* CoCu3In2 in No. 8: HSEsol magnetization M 0.28 Bohr magnetons per atom
* TiAuAl in No. 194, +1.5% equibiaxial strain in (10-10): HSE06 average DOS within approximately ±0.2 eV of the Fermi level 0.572 states/eV per atom, strain energy Es 5.508 meV/atom, avg. in-plane stress (+ = tension) 3.761 GPa
* TiW2CrN4 in No. 156, ordering with P3m1 symmetry, 4% of pairs unlike: r2SCAN enthalpy of formation -0.68 eV/atom
* MgLa2 in No. 139: r2SCAN V/N 33.2 A^3/atom